Calculated properties

| compound | case | theory | remark | result |
|---|---|---|---|---|
| β-Si<sub>3</sub>N<sub>4</sub> (0001) with surface densities of 6.0 nm⁻² for NH<sub>2</sub> and 6.0 nm⁻² for NH | N atom (in H6HfN3; bonded to 2 H and Hf; accepting an H bond from N; one of 3 alike) of the adsorbed product of the step N-HfCl(NH2)2* + NH3 → N-Hf(NH2)3* + HCl (earlier: HfCl4 binds at N-H and loses Cl as HCl, then NH3 replaces the grafted group's Cl with NH2, releasing HCl (twice)), adsorbate coverage of 0.67 per nm² | PBEsol ΔSCF on r²SCAN+rVV10 geometries | its lab check passed, but had no case like this; the product may have lower forms | core-level N 1s binding energy (from the vacuum level of the adsorbate-free surface, calibrated to one measured line) 401.26 eV; core-level N 1s binding-energy shift (relative to the substrate's own line) 0.70 eV |
| α-cristobalite SiO<sub>2</sub>(101) surface with 4.9 single silanol groups per nm² | N atom (in a molecule with no bond to the surface; bonded to 2 H and C; accepting an H bond from O, donating an H bond to O) of intact adsorbed aniline, adsorbate coverage of 0.61 per nm² | PBEsol ΔSCF on r²SCAN+rVV10 geometries | its lab check passed, but had no case like this | core-level N 1s binding energy (from the vacuum level of the adsorbate-free surface, calibrated to one measured line) 405.30 eV |
| bare TiN(100) | N atom (in C9H24HfN3; bonded to 2 C and Hf, and to Ti of the surface; one of 2 alike) of the adsorbed product of the step Hf(NEtMe)4 → Hf(NEtMe)3* + NEtMe*, coverage 0.86 per nm² | PBEsol ΔSCF on r²SCAN+rVV10 geometries | its lab check passed, but had no case like this; the product may have lower forms; the hole is probably overscreened in this small cell | core-level N 1s binding energy (from the Fermi level, calibrated to one measured line) 399.40 eV; core-level N 1s binding-energy shift (relative to the substrate's own line) 1.96 eV |
| aminated (001)-oriented monoclinic HfO<sub>2</sub> with surface densities of 3.8 nm⁻² for bridging NH<sub>2</sub> and 3.8 nm⁻² for bridging OH | surface N atom (bonded to 2 H and Hf, and to Si of the adsorbate; donating an H bond to O; 0.6 Å above the adsorbate-free surface's top heavy atom) beside reacted SiMe3Cl (split into C3H9Si (on N) and Cl (on Hf)), adsorbate coverage of 0.95 per nm² | PBEsol ΔSCF on r²SCAN+rVV10 geometries | its lab check passed, but had no case like this; the surface is metastable, as it has a lower form; other products may be lower | core-level N 1s binding energy (from the vacuum level of the adsorbate-free surface, calibrated to one measured line) 403.33 eV |
| O(2×2)/Ru(0001) surface with hcp-site O at 1/4 ML coverage | N atom (bonded to N, and to Ru of the surface) of intact adsorbed N2O, adsorbate coverage of 0.99 per nm² | PBEsol ΔSCF on r²SCAN+rVV10 geometries | at best metastable, as a reacted form is lower | core-level N 1s binding energy (from the Fermi level, calibrated to one measured line) 400.47 eV |
| p(2×2) asymmetric-dimer reconstruction of clean Si(100) | N atom (bonded to H and 2 C, and to Si of the surface) of intact adsorbed HNEt2, adsorbate coverage of 0.85 per nm² | HSE06 ΔSCF on r²SCAN+rVV10 geometries | - | core-level N 1s binding energy (from the vacuum level of the adsorbate-free surface, calibrated to one measured line) 406.09 eV |
| AlN(10-10) with one NH<sub>2</sub> on each surface Al atom and one H on each surface N atom | surface N atom (bonded to 2 H and Al, and to Al of the adsorbate; donating 2 H bonds to N; level with the adsorbate-free surface's top heavy atom) beside the adsorbed product of the step N-AlMe2* + NH3 → N-AlMe(NH2)* + CH4 (earlier: AlMe3 monomer binds at N-H and loses Me as CH4), adsorbate coverage of 1.08 per nm² | PBEsol ΔSCF on r²SCAN+rVV10 geometries | its lab check passed, but had no case like this; the product may have lower forms | core-level N 1s binding energy (from the vacuum level of the adsorbate-free surface, calibrated to one measured line) 402.60 eV; core-level N 1s binding-energy shift (relative to the substrate's own line) 1.66 eV |